## clean tungsten (110) versus OH-terminated amorphous SiO2 (4.1 OH/nm²), initial uptake of MoOCl4 after the inhibitor aniline (100 Pa; a layer with a one-molecule gap in each cell wherever it stays), precursor at 10 Pa
transition-state theory on optB88-vdW//r2SCAN+rVV10 (no better than guessing on published processes) results
remark: r2SCAN+rVV10 missed its lab check on sticking probabilities; first steps on ideal surfaces, not a film's selectivity; one patch of a glass that a learned potential made; the slab has a lower form; this approach missed its lab check on selectivity; uptake on W(110) may be too high
log10 of the W(110)/SiO2 uptake rate ratio at 250 °C: 1.1
log10 of the W(110)/SiO2 uptake rate ratio at 400 °C: 1.9
log10 of the W(110)/SiO2 uptake rate ratio at 550 °C: 2.4